α-cristobalite SiO$_2$(101) slab with 4.9 single Si–OH groups per square nanometer of surface, reaction O-Ta(NMe2)4* + NH2 → O-Ta(NMe2)3(NMeCH2)* + NH3 (hydrogen abstraction by a radical; following O-H* + Ta(NMe2)5 → O-Ta(NMe2)4* + HNMe2; the grafted Ta is bonded to one O of the surface), computational cell spanning 1.63 nm^2 / r²SCAN+rVV10 (remark: so low a frequency is only rough) / lower bound for the imaginary frequency ν‡ at the saddle point 131 1/cm